{"compound": "ordered Sn0.375Ge0.625", "space_group": "Cm, No. 8", "method": "PET-MAD-S 1.6 (machine-learned potential)", "mixing energy relative to Ge and Sn in the P63/mmc structure [meV atom⁻¹]": 35.59}